Si(111):Cl with one Cl per top Si, etch step F(g) → F (on its neighbour Si), with the surface's Si-Si parted (the first reaction of F• near the Si-Si back bond of (*Si)2SiCl2; once the site has reacted with 1 Cl2), in-plane supercell area: 1.15 nm2 by HSE06-D3(BJ)//r²SCAN+rVV10 (remark: this method missed its lab check on barriers; a barrierless path may exist; an adsorbed atom starts beneath the surface; another bond may react more easily; includes the strain of a crowded layer; its electronic state is in doubt; semilocal DFT tends to lower or remove radicals' barriers; the etchant has already bound at the start; the saddle covers only part of the step; the saddle may be that of another motion) => E<sub>a</sub>,rev 1.16 eV
gas-phase dissociative electron attachment e⁻ + Si(NMe2)(OMe)3 → Si(NMe2)(OMe)2 + OCH3⁻ by ωB97M-V//ωB97X-D3(BJ) (remark: not checked against measurements) => thermochemical threshold at 0 K 3.83 eV
diffusion of the interstitial H along the (112)[1-10] symmetric tilt grain boundary in C11b WSi2 by PBEsol (remark: not checked against measurements) => point-defect segregation energy from bulk WSi<sub>2</sub> (negative if exothermic) -1.10 eV
gas-phase ion-pair formation e⁻ + PH2(OSiMe3) → PH2⁻ + OSiMe3⁺ (rearranged) + e⁻ by r²SCAN-D4//ωB97X-D3(BJ) (remark: not checked against measurements) => thermochemical threshold at 0 K 8.68 eV
rock-salt polymorph of MgO, (111) layer, +2% equibiaxial strain, R-3m monodomain, pc axes a ≤ b ≤ c, constant-strain conditions at 0 K by r²SCAN+rVV10 with PBEsol's Born charges and ε∞ (remark: not checked against measurements; r2SCAN+rVV10 misses the rise in permittivity seen in real (Be,Mg)O films) => average static dielectric constant 10.5, static out-of-plane permittivity 10.4, a-axis static dielectric constant 10.5, static permittivity ε<sub>b</sub> 10.5, static permittivity ε<sub>c</sub> 10.5
conversion of adsorbed TiI4 and adsorbed AlCl3 into adsorbed AlCl3I and adsorbed TiI3 on Al-terminated Al3Ti(110) by rev-vdW-DF2 (remark: this method puts whole depositions too far uphill) => reaction energy relative to isolated adsorbed species, without coadsorbate interactions 0.76 eV
hydroxyl-covered monoclinic HfO<sub>2</sub>(-111) with OH densities of 2.3 nm⁻² (terminal) and 2.3 nm⁻² (bridging), Si atom (bonded to O and 3 C) of intact adsorbed SiMe3(OEt), at a coverage of 0.76/nm² by r²SCAN ΔSCF on r²SCAN+rVV10 geometries (remark: not checked against measurements) => core-level Si 2p3/2 binding-energy shift (relative to Si bonded to O and 3 C in gaseous SiMe3(OEt)) 0.17 eV, initial-state part of the Si 2p3/2 shift (relative to Si bonded to O and 3 C in gaseous SiMe3(OEt)) 1.20 eV, final-state (screening) part of the Si 2p3/2 shift (relative to Si bonded to O and 3 C in gaseous SiMe3(OEt)) -1.03 eV
α-Al<sub>2</sub>O<sub>3</sub> (No. 167), Mn at the Al position, within the relaxation time approximation at 300 K, 1 × 10^20 defects per cm^3, each with charge -1 and 5 unpaired electrons, no scattering by free carriers by PBEsol (partly with r²SCAN force constants) + T-matrix and Boltzmann transport (remark: the same calculation in r2SCAN missed its lab check on dopants that give free carriers; the defect's scattering is probably a little low; leaves out scattering by the defect's spin or reorientation) => ν at 50% cumulative κ<sub>L</sub> 4.1 THz, phonon mean free path at 50% cumulative thermal conductivity 47 nm